Calculated properties

| Compound | Symmetry | System | Functional | Remark | Result |
|---|---|---|---|---|---|
| aqueous conversion of [Cu(C2H2N3)(H2O)5]⁺ (octahedral, doublet, ligand bound by 1 ring N) to [Cu(C2H3N3)(OH)(H2O)2]⁺ (square planar, doublet, ligand bound by 1 ring N, protonated at ring N) | - | balanced by liquid water; ligand, in any protonation state: 1,2,4-triazole | ωB97M-V/SMD//B3LYP-D4 with no outer waters | not checked against measurements | Gibbs energy change under standard-state conditions at 25 °C 7.3 kJ mol⁻¹ |
| wurtzite GaN with 41.7% Sc on the cation sublattice, the Sc atoms occupying only every other basal plane | - | σ = 0, Ga<sub>28</sub>Sc<sub>20</sub>N<sub>48</sub> supercell | HSE06 | - | a lattice parameter 3.331 Å; c-axis lattice parameter 5.244 Å |
| surface reaction HCHO* → CH<sub>2</sub>* + O* on the Si-terminated IrSi(011) surface (axes b < a < c) | - | - | optB88-vdW//rev-vdW-DF2 | not checked against measurements | reaction energy with each species adsorbed separately 0.41 eV |
| gaseous ReO2F3 | - | name: trifluorodioxorhenium | binary-encounter-Bethe (BEB) theory on Hartree-Fock orbitals with an ωB97M-V threshold | not checked against measurements; Hartree-Fock's electronic state may differ from DFT's | maximum of the total ionization cross section σ<sub>ion</sub>(E) for electron collisions 8.33 Å²; electron energy at which the ionization cross section peaks 119 eV |
| H-transfer step from adsorbed CH<sub>3</sub>CH(CH<sub>3</sub>)OH to the Cu(111) surface, CH<sub>3</sub>CH(CH<sub>3</sub>)OH* → CH<sub>3</sub>CH(CH<sub>2</sub>)OH* + H* | - | - | rev-vdW-DF2 | not checked against measurements | reaction energy with each species adsorbed separately 0.82 eV |
| bare RuAl(110) | - | surface Ru atom (bonded to 6 Al and 4 Ru, and to O and C of the adsorbate; 0.1 Å above the adsorbate-free surface's top heavy atom; one of 2 alike) beside reacted Cr(CO)6 (split into C5CrO5 (on Al and Ru) and CO (on Al and Ru)), coverage 1.00 per nm² | r2SCAN on r2SCAN+rVV10 geometries | other products may be lower | ground-state Bader charge of Ru -1.43 e; final-state partial charge on Ru from Bader analysis, including the charge of the core hole -1.32 e |
| reaction SiH(OSiH<sub>3</sub>)(g) → SiH(g) + SiH<sub>3</sub>O(g) | - | - | B2GP-PLYP-D3(BJ)//ωB97X-D3(BJ) | not checked against measurements | dissociation energy at 0 K 5.32 eV |
| amorphous 10:1:1 indium-gallium-zinc oxide | - | O atom (bonded to 4 In; 3.58 Å from the defect) at interstitial H (charge -1; as a hydroxyl; nearest metals In at 2.6 Å, In at 2.6 Å, In at 2.6 Å, In at 2.7 Å and In at 3.4 Å) | r2SCAN | such values missed their lab check; a learned potential made the glass; it may ionize in a larger cell; metals trap two of the electrons, and in HSE06 such forms are almost never as stable as charge +1 | oxygen-17 quadrupolar coupling C_Q 3.66 MHz; asymmetry parameter η of the electric field gradient tensor 0.36 |
| beta-N<sub>4</sub>Si<sub>3</sub> | - | interstitial Zr (Zr<sub>i</sub>) diffusion, path: the lowest for long-range travel along one line, charge +2 | PBEsol | the supercell may bias an open shell's anisotropy; not checked against measurements | rate of change of the diffusion barrier with equibiaxial tensile strain in the (001) plane -38 meV/%; lower limit over orientations of the slope of hopping barrier versus tensile strain, uniaxial loading along [100] -68 meV/%; maximum strain derivative of the migration barrier over orientations, uniaxial stress along [100] (tensile strain positive) 32 meV/% |
| gaseous PdCl2 | - | name: palladium dichloride | r2SCAN-D4//ωB97X-D3(BJ) | not checked against measurements; an electronic state is unsure | E(neutral) − E(anion) with both at the neutral equilibrium geometry 3.60 eV |
| second transition state of F⁻ attack on the Ta<sub>2</sub>O<sub>5</sub> model cluster TaO(OH)<sub>2</sub>-OTaO(OH)<sub>2</sub> in aqueous solution (Ta–O cleavage pathway) | - | 3 further explicit waters, etchant at 1 mol/L, a path on which the metal first binds the new group; at this point: Ta-O breaks | B3LYP-D4/C-PCM | - | internuclear distance of the scissile Ta–O bond to the leaving group 3.350 Å; magnitude of the unstable-mode frequency 37 1/cm |
| polar orthorhombic (Pca21) HfO2 with Ca on 3.12% of the cation sites and compensating vacancies on 1.56% of the O sites | - | (001) film at +3% biaxial strain, one quasi-random Hf31CaO63 cell, uniform polarization reversal through the tetragonal structure | r2SCAN+rVV10 | not checked against measurements; the tetragonal structure is no minimum here, so the path may pass by others | energy difference between the reversed and initial states at fixed dopant positions 10.9 meV per formula unit; P<sub>s</sub> = ΔP/2 along the c axis 37.6 μC/cm2 |
| HfF<sub>4</sub> in its bulk form | C2/c | etch reaction HfF4(s) + 3 H(Me2amd)(g) → HfF(Me2amd)3(g) + 3 HF(g) (Me2amd = N,N'-dimethylacetamidinate) | HSE06-D3(BJ)//r2SCAN+rVV10 | only r2SCAN+rVV10 has a lab check's verdict | overall ΔE per removed atom 3.51 eV |
| amorphous In-Zn mixed oxide with a molar In-to-Zn ratio of 2:1 | - | In atom (bonded to 6 O; 3.01 Å from the defect) at an O vacancy holding one H (charge -1; as H on metal; the missing O was bonded to 3 In; nearest metals In at 1.5 Å, In at 2.1 Å, In at 2.4 Å, Zn at 2.4 Å and In at 3.6 Å) | LAK on r2SCAN geometries | such values missed their lab check, which had only other elements; a learned potential made the glass; it may ionize in a larger cell; metals trap two of the electrons, and in HSE06 such forms are almost never as stable as charge +1; includes a lasting rearrangement of the glass | indium-115 quadrupolar coupling C_Q 129 MHz |
| gas-phase reaction VBr2 → VBr + Br | - | - | ωB97M(2)//PBE0-D3(BJ) | - | bond-breaking enthalpy at 298 K 405.6 kJ mol⁻¹ |
| IrOCl<sub>2</sub>⁺ formation from gaseous IrO<sub>2</sub>Cl<sub>2</sub>⁺ by neutral loss of O | - | - | ωB97M-V//ωB97X-D3(BJ) | not checked against measurements; unsure, as CCSD(T) disagrees | D(0 K) 2.64 eV |
| α-Al<sub>2</sub>O<sub>3</sub> | - | Rh substituting for Al, net spin moment: 2 μB for charge -2, 1 μB for charge -3 | HSE06 | one charge is never the lowest (negative U) | mass-weighted lattice relaxation ΔQ between the -2 and -3 charge states 7.80 amu^½ Å; maximum ionic displacement between the -2 and -3 charge states 0.87 Å |
| reaction AlCpCl2* → AlCl2* + (Cp)* on Al/Ni-terminated NiAl(110) | - | - | harmonic transition-state theory on optB88-vdW//rev-vdW-DF2 | the same calculation in rev-vdW-DF2 missed its lab check on barriers | log10 of the rate constant of the forward reaction in s⁻¹ at 200 °C 7.4; log10 of the rate constant of the forward reaction in s⁻¹ at 300 °C 8.2; log10 of the rate constant of the forward reaction in s⁻¹ at 400 °C 8.7; common logarithm of the rate constant of the back reaction in s⁻¹ per site, at 300 °C and unit coverages 10.2; log10 of the probability of reaction per surface impingement from the gas at 300 °C 0.0 |
| one N atom replacing one O atom in amorphous In-Ga-Zn oxide (In:Ga:Zn atomic ratio 2:1:1) | - | O site originally coordinated by two Ga at 1.83 and 1.84 Å and one Zn at 2.03 Å | r2SCAN | a learned potential made the glass; not checked against measurements, and a related check on crystals missed; one site in one model | (−1/+1) defect level above the top of the valence band 0.78 eV |
| the gas-phase ion-pair formation e⁻ + MnCl3 → MnCl2⁺ + Cl⁻ + e⁻ | - | - | PBE0-D3(BJ)//ωB97X-D3(BJ) | not checked against measurements | thermodynamic energy threshold E<sub>thr</sub> at 0 K 8.81 eV |
| diamond cubic Si | Fd-3m | interstitial Ni, neutral, 1e20 defects/cm³ | HSE06 (partly with r2SCAN force constants) + T-matrix and Boltzmann transport | the same calculation in r2SCAN missed its lab check; rough, as an atom is too loosely held to be harmonic | average defect scattering rate of 1 THz phonons from the force-constant difference alone 0.015 ns⁻¹; average defect scattering rate of 1.5 THz phonons from the force-constant difference alone 0.082 ns⁻¹; average defect scattering rate of 2 THz phonons from the force-constant difference alone 0.31 ns⁻¹; average defect scattering rate of 3 THz phonons from the force-constant difference alone 3.8 ns⁻¹; average defect scattering rate of 4 THz phonons from the force-constant difference alone 51 ns⁻¹; average defect scattering rate of 6 THz phonons from the force-constant difference alone 82 ns⁻¹ |
| RuCp2 adsorbed on α-quartz SiO2(0001) with 9.7 geminal silanols per nm² | - | adsorbed as the whole molecule, 0.70 per square nanometre | rev-vdW-DF2//r2SCAN+rVV10 | the same calculation in r2SCAN+rVV10 missed its lab check | adsorption energy, defined as E(adsorbate/surface) − E(surface) − E(free adsorbate) -0.47 eV |
| a free-standing (100) film of 6 cation layers cut from polar orthorhombic (Pca21) Hf0.5Zr0.5O2 | - | polar axis c, Hf and Zr in alternate planes, 1×2 cell, bare, doped with 1 Si for Hf per 51 Å² cell, dopants in the second cation layer at the face with the lower vacuum level before doping | r2SCAN+rVV10 | this method missed its lab check; the doped film is only metastable; includes the doped film's leaving its phase with the dopants in the middle | segregation energy relative to the film center (negative = favorable) 0.097 eV per Si |
| single Al atom on unsupported 1H-phase WSe<sub>2</sub> monolayer with one substitutional O at an upper-face Se site | - | landing site when arriving from above | r2SCAN+rVV10 | the spin state depends on the k-mesh | Hirshfeld moment on Al 0.00 Bohr magnetons; M<sub>tot</sub> 1 Bohr magnetons |
| H-terminated Ge(111) (one H per surface Ge atom) | - | etch step (*Ge)GeF3 + HF(g) → *GeH + GeF4(g) (HF breaking the last Ge-Ge back bond; once the site has reacted with 2 HF), lateral cell size: 1.25 nm² | transition-state theory on r2SCAN+rVV10 | this method missed its lab check on barriers; a barrierless path may exist; other bonds change too | log₁₀ of the barrier-crossing rate (s⁻¹ per free site) from the gas phase at 25 °C and 1 Torr -22.3; log₁₀ of the barrier-crossing rate (s⁻¹ per free site) from the gas phase at 250 °C and 1 Torr -11.6; log₁₀ of the barrier-crossing rate (s⁻¹ per free site) from the gas phase at 600 °C and 1 Torr -5.8; log₁₀[k(25 °C)/s⁻¹] for reaction from the adsorbed complex -19.3; log₁₀[k(250 °C)/s⁻¹] for reaction from the adsorbed complex -6.0; log₁₀[k(600 °C)/s⁻¹] for reaction from the adsorbed complex 1.1 |
| ferroelectric LiNbO3 | R3c | interstitial Ti, in the growth that favours it most, with chemical potentials relative to the elements of -2.89 eV for Ti | r2SCAN with HSE06 band edges | a lower state may be missing; the guest may have taken a host atom's site; not checked against measurements | formation energy in the +4 charge state with the Fermi level at the valence band maximum -14.06 eV; defect formation energy with E<sub>F</sub> halfway between the VBM and CBM -4.00 eV |
| gas-phase reaction Hf(CH2SiMe3)Cl3 → HfCl3 + CH2SiMe3 | - | - | PBE0-D3(BJ) | - | Hf-C internuclear distance to the outgoing ligand in the undissociated reactant 2.142 Å; total Wiberg-Mayer bond index to the leaving ligand 0.94; inverse compliance constant of the breaking bond 224 N/m; net Bader charge on the leaving group in the reactant -0.47 e; ΔE<sub>elec</sub> for dissociation into unrelaxed fragments 398 kJ mol⁻¹ |
| tetragonal (P42/nmc) HfO2 with Sc on 6.25% of the cation sites and compensating vacancies on 1.56% of the O sites | - | clamped to the polar phase's (111) plane at -3% biaxial strain, in its own lowest orientation, one quasi-random Hf30Sc2O63 cell | r2SCAN+rVV10 | the tetragonal cell is distorted, and is tetragonal only on average | crystallographic density 9.912 g/cc; effective polar-mode frequency 302 1/cm |
| interstitially incorporated Cu in amorphous Si<sub>3</sub>N<sub>4</sub> | - | average of the lowest-energy sites of the cells | HSE06 on r2SCAN geometries | not checked against measurements; a learned potential made the glass; the guest binds to a flaw of the glass in some cells; an electronic state is unsure | (+1/+2) defect level above the top of the valence band 0.32 eV |
| LaAlO<sub>3</sub> in non-crystalline form | - | reaction La-O + NH3 → La-NH2 + H-O of one molecule with one La-O bond, at one 2.37 Å bond picked for a low product, with the attacked La bonded to 6 O, and the leaving O to 4 La at angles of 96°, 115° and 138° to the bond | PBE0-D3(BJ) on r2SCAN+rVV10 geometries | a learned potential made the glass; the attacked bond doesn't fully break | calculated HOMO–LUMO gap of the transition-state cell at Γ 5.94 eV; calculated zone-center band gap of the reacted supercell 5.95 eV |
| surface reaction RuF5(ads) + SiH3(ads) → RuF4(ads) + SiH3F(ads) on Ru(0001) | - | - | rev-vdW-DF2 | a lower path, on which other bonds change too, may exist; a reactant or product has no intact minimum; further bonds break past the saddle | Ru-F bond length in the transition state (breaking bond) 1.91 Å; TS F···Si distance (bond formation) 2.40 Å; modulus of the imaginary harmonic frequency of the transition structure on a rigid slab 143 1/cm; q<sub>ads</sub>(TS), net Bader charge -1.11 e; zero-point energy correction to the forward activation energy 0.01 eV |
| gas-phase oxidative-addition TS for MoCl<sub>4</sub> + N<sub>2</sub>H<sub>4</sub> → Mo(NH<sub>2</sub>)<sub>2</sub>Cl<sub>4</sub> | - | singlet PES, step 1/2 | ωB97X-D3(BJ) | spin-contaminated | abs(ν<sub>imag</sub>) 138 1/cm; sum of Hirshfeld charges on the atoms of the first reactant -0.34 e; magnitude of the net spin population on the first reactant's atoms 0.03 |